Calculated properties

r²SCAN predicts that MgAl2Se4 (Fd-3m) has a first-stage gravimetric selenium release capacity of 60.1 %.

HSE06 gives CoF3 (No. 15) a net magnetic moment μ of 0.00 Bohr magnetons per atom.

r2SCAN+rVV10 gives La2VTe5 (No. 55) a net magnetic moment μ of 0.00 Bohr magnetons per atom.

r2SCAN+rVV10 gives AgMoPO4F2 (P-1) a maximum on-site magnetic moment of 0.59 μ_B, a magnetisation μ0M of 0.00 T and a ferromagnetic stabilization energy relative to the lowest competing magnetic order of -69 meV per magnetic atom.

r²SCAN predicts that Fe5BeB2 (No. 140) has a shear modulus of 144 GPa and an elastic modulus (E) of 349 GPa.

HSE06 predicts that BaNi6Cr6GeO18 (No. 148) has a theoretical band gap of 3.84 eV.

r²SCAN predicts that Zr3Nb2Sn2Si (No. 63) has a volume per atom of 20.3 Å³/atom.

r2SCAN+U gives CoFeSc2GaO7 (No. 186) a spin-spiral stabilization energy relative to the most stable collinear configuration of 8.5 meV per magnetic atom, a spin-spiral twist rate q of 728 ° per nm, a spin-spiral period length 2π/q of 5 Å and a departure from collinearity between the closest mutually rotated neighbouring moments in the spiral of 60 degrees.

r²SCAN predicts that Rb8Ag2WS8 (No. 5) has a volume per atom of 36.2 Å³/atom.

r2SCAN+rVV10 predicts that V3Te2Se (No. 12) has a ΔEf of -0.75 eV per atom.

r2SCAN+rVV10 predicts that V2AgZn4Ga (P4/mmm) has a net magnetic moment μ of 0.00 Bohr magnetons per atom.

r²SCAN gives Co2MnO5(OH) (No. 62) a volume per atom of 8.1 Å³/atom.

PBEsol+DMFT at 600 K with a fixed double counting predicts that Fe4Co3Ni (No. 123) has a relative DMFT spectral weight of the magnetic ions at the poorer gap edge (taken as 0 for no gap or a gap set by a wide band) of 0.00 % and an average long-lived magnetic moment of the Fe atoms from DMFT of 2.40 μ_B.

r²SCAN gives the K2TiAs2(010) surface (No. 72) an ionization potential of 2.56 eV.

GGA-PBEsol gives LiMgGeNbO6 (No. 146) a shear modulus of 99 GPa and an elastic modulus (E) of 247 GPa.

r²SCAN gives Al2BN3 (P21) a net magnetic moment μ of 0.00 Bohr magnetons per atom.

r²SCAN predicts that ScRhB (No. 51) has a shear modulus of 100 GPa and an elastic modulus (E) of 253 GPa.

r²SCAN predicts that the Zr9CoPd8CuPb9(310) surface (No. 119) has a surface energy per unit area of 1.50 J/m².

r²SCAN gives the ZrTiVMn3(01-15) surface (No. 160) a surface energy per unit area of 2.10 J/m².

an optimally tuned hybrid (PBE-based) gives chalcopyrite AgAlS2 (I-42d) a SR exact-exchange weight from optimal tuning of 32.2 % and a spread of the Wannier function used for tuning of 2.02 Å².

r²SCAN predicts that Be2(BO3)(NO3) (No. 1) has a volume per atom of 10.7 Å³/atom.

r²SCAN predicts that Cu4Si3 (I-4m2) has a theoretical density of 5.71 g/cm³, an E_hull (compound itself excluded from the hull) of 57 meV/atom, an atomization energy per atom of 4.23 eV per atom and a DOS(EF) of 0.20 per eV per atom.

r²SCAN predicts that ScZrTa3Os5 (R3m) has a theoretical density of 16.67 g/cm³, an E_hull (compound itself excluded from the hull) of 51 meV/atom, an atomization energy per atom of 7.89 eV per atom and a DOS(EF) of 0.54 per eV per atom.

r2SCAN+rVV10 gives CoZnPF (No. 139) (remark: the magnetic order is undecided) a maximum on-site magnetic moment of 0.06 μ_B, a magnetisation μ0M of 0.01 T, an unsigned degree of spin polarisation at EF of 8 % and a ferromagnetic stabilization energy relative to the lowest competing magnetic order of 0.0 meV per magnetic atom.